DFT results

Within DFT-HSE06, Cu₂AlBS₄ (I-4) is found to have a computed E_gap of 3.0 eV.
NiCr₂O₇ (nickel(II) dichromate) (C2) was studied in r²SCAN+U, where its mean atomic volume equals 13 Å³ per atom.